Computed values

## gallium zinc oxide (amorphous, 2 Ga per 1 Zn), H atom (neighbours Ga at 1.64 Å (which has 3 O), Zn at 1.82 Å (3 O); nearest O at 2.72 and 2.81 Å) at interstitial H (charge -1; as H on metal; nearest metals Ga at 1.6 Å, Zn at 1.8 Å, Zn at 3.0 Å, Ga at 3.4 Å and Ga at 3.4 Å)
LAK on r2SCAN geometries results
remark: such values missed their lab check, which had only other elements; a learned potential made the glass; usually not the lowest form at this charge
electric quadrupole coupling constant C_Q of the ²H nucleus: 0.073 MHz
quadrupolar asymmetry: 0.19

## alpha-quartz SiO₂ in P3₂21, No. 154, B_{Si}-Kᵢ pair, net charge 0 e
r2SCAN meta-GGA results
remark: such values missed their lab check
initial-state Si 2p core-level shift ΔE_B with respect to the perfect crystal for the atom at 4.0 Å from the defect centre: 0.32 eV
initial-state Si 2p core-level shift ΔE_B with respect to the perfect crystal for the atom at 4.2 Å from the defect centre: 0.45 eV